Calculated properties

- Ca4As2S (I-42d, tetragonal): r2SCAN+rVV10 E_f -1.69 eV per atom
- YIr2Si2 (P4/nmm, tetragonal): r²SCAN E_f -1.15 eV per atom
- La2(CN2)3 (C2/c, monoclinic): r²SCAN E_f -0.90 eV per atom; vs experiment: La2(CN2)3 (phase not stated): formation enthalpy -229 kcal/mol (298 K)
- wurtzite-derived magnesium germanium nitride: r2SCAN+rVV10 E_f -0.79 eV per atom
- HfRhZn (Cmcm, orthorhombic): r²SCAN E_f -0.74 eV per atom
- La3YO6 (R-3): r²SCAN E_f -3.73 eV per atom
- CaCu2O2 (I41/amd, tetragonal): r²SCAN E_f -1.54 eV per atom
- Sr3PtSn3 (C2/m): r²SCAN E_f -0.84 eV per atom
- Ca3AlSi3 (C2/m, monoclinic): r²SCAN E_f -0.51 eV per atom
- Ba3Y4O9 (R32, rhombohedral): r²SCAN E_f -3.46 eV per atom
- TaAl2 (I41/amd, tetragonal): r²SCAN E_f -0.27 eV per atom
- Np2Ru3Si (R-3m, rhombohedral): r²SCAN E_f -0.58 eV per atom
- ditungsten trinitride (Cm, monoclinic): r²SCAN E_f -0.56 eV per atom
- ZrVGe (I4/mmm, tetragonal): r²SCAN E_f -0.76 eV per atom
- manganese mononitride (F-43m, cubic): r2SCAN+rVV10 E_f -0.49 eV per atom
- ZrCuSiP (P4/nmm): r²SCAN E_f -0.79 eV per atom
- Ba2Ir3O9 (I23, cubic): r²SCAN E_f -1.60 eV per atom
- Cu3Sn (P63/mmc, hexagonal): r²SCAN E_f 0.03 eV per atom; vs experiment: Cu3Sn (ε): formation enthalpy -30 kJ/mol
- NaCl-type lanthanum monoxide: r²SCAN E_f -3.06 eV per atom
- Na2Sr6Ni (Fm-3m, cubic): r²SCAN E_f 0.02 eV per atom
- stannite Cu2HgSiTe4: r2SCAN+rVV10 E_f -0.13 eV per atom
- Sc3SbTe2 (Immm, orthorhombic): r2SCAN+rVV10 E_f -1.27 eV per atom
- Na6ZnBr8 (Fm-3m): r2SCAN+rVV10 E_f -1.62 eV per atom
- Mg2ZrIn3 (Cmmm): r²SCAN E_f -0.29 eV per atom
- ordered In0.75Ga0.25N (Cm, monoclinic): r²SCAN E_f -0.19 eV per atom
- γ-tantalum oxynitride: r²SCAN E_f -2.14 eV per atom
- zircon-type ScVO4 (I41/amd): r²SCAN E_f -3.14 eV per atom
- Cu2Sb-type MnAlGe (P4/nmm): r²SCAN E_f -0.20 eV per atom
- lanthanum oxytelluride (I4/mmm, tetragonal): r²SCAN E_f -3.30 eV per atom
- Ba2Ga3Ge (P-6m2, hexagonal): r²SCAN E_f -0.61 eV per atom
- AuZnAl (Fddd, orthorhombic): r²SCAN E_f -0.31 eV per atom
- Tl3In5Se8 (P422): r²SCAN E_f -0.65 eV per atom